| Compound | Space group | Case | Method | Result |
|---|---|---|---|---|
| L12 Pt3Sc | - | uniaxial strain ε = +1.5% along [001] | PBE | density of states within about 0.2 eV of the Fermi level 0.678 states/eV per atom; mean Fermi velocity 3.903 10⁵ m/s |
| Ca2TeS | P4/mmm, no. 123 | - | PET-OMAD-S (machine-learned potential) | shear modulus (Hill average) 30.56 GPa; Young's modulus (Hill average) 75.29 GPa; highest zone-centre vibration of the computed cell 241.4 cm⁻¹; energy of mixing from CaS and CaTe in the Fm-3m structure 111.6 meV/atom; Poisson's ratio (Hill average) 0.232; longitudinal speed of sound in a polycrystal 4.870 km/s |